Computed values

compound	symmetry	system	theory	remark	result
BeMg2AsBr3	P-3m1, no. 164	-	r2SCAN meta-GGA	-	magnetic moment per atom 0.00 Bohr magnetons per atom
SnCdCu2SeS3	Cm, no. 8	-	the study of doping limits (r²SCAN, against HSE06's band edges)	-	E_CBM − E_pin for n-type doping 0.15 eV; VBM-referenced Fermi energy at the hole-doping limit 0.24 eV; larger of the n-type and p-type doping limits 0.24 eV
Be2CuPt	Fm-3m, no. 225	(100) face	r2SCAN meta-GGA	-	work function Φ 4.26 eV
IrLiSi2O6	C2/c, no. 15	(100) face	r2SCAN meta-GGA	-	surface energy per unit area 2.32 J m-2
GaInCuO4	P2/m, no. 10	-	HSE06 hybrid DFT	-	volume 11.5 Å^3/atom
Ta2Te3	C2/m, no. 12	-	r²SCAN+rVV10	-	shear modulus 26 GPa; elastic modulus 65 GPa
Li2SrS2	Pnma	S vacancy	the study of a defect in DD-RSH-CAM (with r²SCAN's lattice and size correction)	-	anion vacancy donor level below the conduction band minimum (DD-RSH-CAM) 1.42 eV; DD-RSH-CAM depth of the defect's deepest level from the nearer band edge 2.25 eV
InTa4Se8	R3m	(11-20) surface	r2SCAN meta-GGA	on (11−20), next to Ta	r2SCAN energy of CH4 fragments coadsorbed on neighboring sites 0.22 eV